Q: What does r2SCAN on HSE06 geometries give for Mg on the Al site next to Zn on the Al site in AlN (charge -1, spin 1/2, about Cs symmetry, nucleus: Al with 4 N at 1.86 to 1.90 Å, 1.86 Å from the atom with the most spin, mean of 2 alike)?
A: The aluminum-27 nuclear quadrupole coupling eQV_zz/h is 3.19 MHz and the N↑ − N↓ in the atom's Voronoi cell is -0.003 electrons.